- BaF2(s) (Fm-3m), etch reaction BaF2(s) + 2 H2(g) → BaH2(g) + 2 HF(g): HSE06-D3(BJ)//r2SCAN+rVV10 (remark: only r2SCAN+rVV10 has a lab check's verdict) overall reaction energy per removed atom 8.55 eV
- (11-20) facet of α-AlF3, reaction Al* + 3 F* + 3 SiI4(g) → Al vacancy + AlI3(g) + 3 SiFI3(g) at a top Al atom (originally bonded to 5 F), 1.39 nm^2 surface supercell: RPBE//r2SCAN+rVV10 (remark: r2SCAN+rVV10 missed its lab check on which materials etch) overall reaction energy per removed atom 1.61 eV
- β-ZrF4(100) + 1 ZrF4 unit, reaction Zr* + 4 F* + Hacnac(g) → ZrF3(acnac)(g) + HF(g) (acnac = 4-iminopent-2-en-2-olate) at the added Zr atom (originally bonded to 6 F), 1.54 nm^2 surface supercell: r2SCAN+rVV10 (remark: this method missed its lab check on which materials etch) overall reaction energy per removed atom 1.88 eV
- HfF4(-111), reaction Hf* + 4 F* + 4 Zn(C2H5)2(g) → Hf vacancy + Hf(C2H5)4(g) + 4 ZnF(C2H5)(g) at a top Hf atom (originally bonded to 6 F), 1.78 nm^2 surface supercell: ωB97M-V//r2SCAN+rVV10 (remark: r2SCAN+rVV10 missed its lab check on which materials etch) overall reaction energy per removed atom 7.85 eV
- FeF3(s) (R-3c), etch reaction FeF3(s) + 2 Hacac(g) → FeF(acac)2(g) + 2 HF(g): r2SCAN+rVV10 overall reaction energy per removed atom 1.74 eV
- fluorinated (-111) surface of monoclinic ZrO2 with 18.0 F atoms per nm², reaction Zr* + 4 F* + TMEDA(g) → Zr vacancy + ZrF4(TMEDA)(g) (TMEDA = tetramethylethylenediamine) at a top Zr atom (originally bonded to 6 F; already out on the surface, 6.4 Å from its lattice site), restructured surface, 1.33 nm² supercell: ωB97M-V//r2SCAN+rVV10 (remark: not checked against measurements; the surface has many rebuilt forms, and lower ones may exist; the surface is metastable, as it has a lower form) overall reaction energy per removed atom 0.46 eV
- TiO2(s) (I41/amd), etch reaction TiO2(s) + 4 CF3COOH(g) → Ti(CF3COO)4(g) + 2 H2O(g): r2SCAN+rVV10 (remark: the last uptake includes an O atom's return to its site) overall reaction energy per removed atom 0.76 eV